Simulation summary

| formula | case | theory | remark | Bader charge transfer per unit area, F (positive when the F donates electrons) [e/nm²] |
|---|---|---|---|---|
| fcc Rh(001)/Rh(001) interface with 6.9 × 10¹⁴ F atoms/cm² between the two sides | bottom-up layer sequence, 0° between close-packed rows | DFT-r2SCAN | an idealized interface | -4.2 |